Q: What does transition-state theory on optB88-vdW//r2SCAN+rVV10 give for the reaction C8H11O2Si* + H2O → C8H12O3Si + H* at a full inhibitor layer of trimethoxy(phenyl)silane (bound by SiPh(OMe)3 + H* → SiC8H11O2* + CH4O; 2.5 per nm²) on a-HfO2 (6.7 OH/nm²) (1.19 nm² cell, gas at 10 Pa) (remark: r2SCAN+rVV10 missed its lab check on layers' densities and losses; a higher saddle may lie on the way; one patch of a glass that a learned potential made; with estimated vibrations)?
A: The log10 of the rate constant of the reaction from the adsorbed state in s⁻¹ (250 °C) is 1.0.

Task: estimate the ωB97M-V//r2SCAN+rVV10 result for bis(hexafluoroacetylacetonato)copper adsorbed on a-SiO2 (4.1 OH/nm²) (2.90 nm² cell) (remark: not checked against measurements; one patch of a glass that a learned potential made; the slab has a lower form).
Answer: molecular adsorption energy (negative if bound) -1.44 eV

Task: estimate the optB88-vdW//r2SCAN+rVV10 result for the reaction [C4H9S]* + MoO2Cl2 → Cl* + [C4H9S]MoO2Cl at a full inhibitor layer of butanethiol (bound by BuSH → C4H9S* + ½ H2; 5.7 per nm²), less one molecule per cell, on Ru(0001), with a quarter layer of O in hcp hollows (2×2) (1.76 nm² cell) (remark: not checked against measurements; the reference layer relaxed to a lower form; the top may be a constrained point on the way into the layer).
Answer: transition-state energy (relative to the separated reactants) -0.01 eV

Task: estimate the r2SCAN+rVV10 result for the reaction RuCpEt(CO)2 → Ru(C5H5)Et(CO)* + CO* (RuCpEt(CO)2 = dicarbonyl(cyclopentadienyl)(ethyl)ruthenium) at a full inhibitor layer of acetic acid (bound by AcOH → C2H3O2* + ½ H2; 5.6 per nm²) on TiN (100), bare (1.78 nm² cell) (remark: an unconfirmed saddle).
Answer: Bader charge of the reacting Ti atom at the transition state 1.99 e, Bader charge of the reacting Ru atom at the transition state 0.75 e and Bader charge of the reacting C atom at the transition state 1.18 e

Q: What does transition-state theory on rev-vdW-DF2//r2SCAN+rVV10 give for the reaction [C6H5O3P]H* + MoCl5 → [C6H5O3P]MoCl4* + HCl at a full inhibitor layer of phenylphosphonic acid (bound by PhPO3H2 → PC6H6O3* + ½ H2; 2.0 per nm²) on W(110) (clean surface) (1.48 nm² cell, gas at 10 Pa) (remark: not checked against measurements; the adsorbed precursor is ionized, so this holds only at about one per cell; with estimated vibrations)?
A: The Arrhenius activation energy of the reaction from the adsorbed state (400 °C) is 0.58 eV and the log10 of the rate constant of the reaction from the adsorbed state in s⁻¹ (400 °C) is 7.1.

Task: estimate the r2SCAN+rVV10 result for the reaction Rh(acac)3 → Rh(acac)2* + acac* (Rh(acac)3 = tris(acetylacetonato)rhodium) on Cu(111) (clean surface) (1.48 nm² cell) (remark: not checked against measurements).
Answer: reaction energy (from the separated reactants to the adsorbed products, with the surface annealed) -2.52 eV

Q: What does r2SCAN+rVV10 give for the reaction Mo(NtBu)2(NMe2)* + H2 → MoH(NtBu)(NHtBu)(NMe2)* on β-Si3N4(0001) with 6.0 OH and 6.0 NH per nm², carrying the product of O-H* + Mo(NtBu)2(NMe2)2 → O-Mo(NtBu)2(NMe2)* + HNMe2 (1.50 nm² cell) (remark: the precursor's own reaction is doubtful; the slab has a lower form)?
A: The Bader charge of the reacting Mo atom at the transition state is 2.31 e and the Bader charge of the reacting N atom at the transition state is -1.16 e.